First-principles data

| Formula | Case | Method | Result |
|---|---|---|---|
| the first intermediate in the aqueous cleavage of the Si-O bond of SiF3-OGa(OH)2(H2O) (a cluster model of a silicate of Ga) by OH⁻ | 3 further explicit waters, etchant at 1 mol/L, associative path; at this point: adduct | ωB97M-V/SMD//B3LYP-D4 | Wiberg bond order (WBO) of the silicon–oxygen bond to the leaving group 0.82; q_IAO(central Si) 2.01 e; leaving O atom charge (IAO) -1.03 e |
| the first transition state in the aqueous cleavage of the Si-O bond of Si(OSiH3)(OH)2-OH (a cluster model of SiO2) by H3PO4 with H3O⁺ | 3 further explicit waters, etchant at 1 mol/L, its parts already together, associative path; at this point: Si-O forms and 2 H transfers | ωB97M-V/SMD//B3LYP-D4 | Wiberg bond order (WBO) of the silicon–oxygen bond to the leaving group 0.67; q_IAO(central Si) 1.90 e; leaving O atom charge (IAO) -0.85 e; Wiberg bond order of the Si–O bond being formed 0.26 |